[HSE] Ti2Ni3 (Cmcm), (001) surface, 4.3 Å film (remark: doubtful: it includes the strain energy of another functional's geometry): surface energy γ = 1.94 J/m^2